{"formula": "trigonal NbSi₂O₆", "sg": "P-31m", "case": "uniaxially strained by -0.75% along [0001]", "xc": "r²SCAN", "volume per atom [Å³ per atom]": 9.1}
{"formula": "cubic In₂CaGe", "sg": "Fm-3m", "case": "at the lattice parameters of Li₂CaGe", "xc": "OFR2", "density of electronic states g(E) within roughly 0.2 eV on either side of the Fermi level [states/eV per atom]": 0.387, "average vF [10⁵ m/s]": 9.735}
{"formula": "rhombohedral Ti₃Si₄C₇", "sg": "R3m", "case": "at p = 4.5 GPa", "xc": "BEEF-vdW", "median energy of optical transitions [eV]": 3.777}
{"formula": "hexagonal CaHgPH", "sg": "P6₃mc", "xc": "r²SCAN", "hole conductivity effective mass (directional harmonic mean) [mₑ]": 0.423}
{"formula": "rhombohedral CsBiTe₂", "sg": "R3m", "xc": "HSE", "remark": "without LO-TO splitting", "highest optical phonon frequency at Γ [cm⁻¹]": 128}
{"formula": "delafossite AgInO2", "sg": "R-3m", "case": "-1% biaxial strain in the (11-20) plane", "xc": "r²SCAN", "strain energy Es [meV per atom]": 2.695, "mean biaxial stress (tension positive) [GPa]": -2.728}
{"formula": "tetragonal Na₂I₃BrF₂", "sg": "I4mm", "xc": "GGA-PBEsol", "remark": "without LO-TO splitting", "highest optical phonon frequency at Γ [cm⁻¹]": 247}
{"formula": "trigonal In₆Se₅S", "sg": "P3m1", "xc": "LDA", "remark": "doubtful: the gap is so narrow that the bands may be inverted", "hole conductivity effective mass (directional harmonic mean) [mₑ]": 0.082}
{"formula": "tetragonal Cu₄RuAl₅", "sg": "P4/mmm", "xc": "GGA-PBEsol", "theoretical E_gap [eV]": 0.00}
{"formula": "cubic MgZrCo₂", "sg": "Fm-3m", "case": "(110) plane strained biaxially by +1.5%", "xc": "EAM (force field)", "strain energy Es [meV per atom]": 4.735, "mean biaxial stress (tension positive) [GPa]": 2.990}
{"formula": "trigonal Ga₂Al₄As₅P", "sg": "P3m1", "xc": "GGA-PBEsol", "C33 [GPa]": 153.8, "C44 [GPa]": 32.68, "Poisson's ratio (Voigt–Reuss–Hill average)": 0.268, "HV (empirical estimate) [GPa]": 6.112, "polycrystalline longitudinal elastic wave velocity vl [km/s]": 5.626, "isotropic aggregate VS [km/s]": 3.169}
{"formula": "monoclinic ZrVS₃Se", "sg": "Pm", "case": "uniaxially strained by -0.75% along [010]", "xc": "MS-B86bl", "density of electronic states g(E) within roughly 0.2 eV on either side of the Fermi level [states/eV per atom]": 0.315, "DOS spin polarization near EF [%]": 75.88, "largest single-site spin moment (m_max) [μB]": 1.307}